DFT results

With r²SCAN+D4, we obtain for a neutral V_P center in hexagonal As2 Ba3 P1 in #189 (36-atom supercell) a calculated widest gap near the Fermi level of 0.677 eV and a calculated gap between filled and empty levels of 0.000 eV.

Calculations on a tetragonal Ge1 Ta1 Ti2(110) slab in #123 (thickness t = 11.7 Å) with DFT-HSE06 (remark: doubtful: it includes the strain energy of another functional's geometry) yield a surface energy of 2.00 J/m2.

Calculations on a monoclinic Ag5 Ga4 Zn2(100) slab in #12 (thickness t = 9.2 Å) with DFT (LDA) yield a calculated band gap of 0.00 eV.

With AM05, we obtain for a triclinic In2 La1 Pd8(010) slab in #2 (thickness t = 12.3 Å) (remark: doubtful: it includes the strain energy of another functional's geometry) a surface energy of 1.45 J/m2.

With vdW-DF-cx, we obtain for a monoclinic O6 Pb2 Ru1 Sr1(001) slab in #14 (thickness t = 8.3 Å) a magnetic moment of 0.05 μB/atom.

With DFT-r2SCAN, we obtain for tetragonal As2 Rh2 Y1 in #129 a density of states within about 0.4 eV of the Fermi level of 0.523 states/eV per atom.

With DFT-PBEsol, we obtain for CdHg3Mg4S2Se6 in Cm (remark: doubtful: the gap is so narrow that the bands may be inverted) a hole mass (harmonic mean over directions) of 0.148 m_e.

Calculations on a neutral Mg_Ca center (site 2 of 2) in tetragonal Ca3 Mg1 O4 in #123 (32-atom supercell) with DFT-r2SCAN yield a calculated widest gap near the Fermi level of 4.466 eV and a calculated gap between filled and empty levels of 4.466 eV.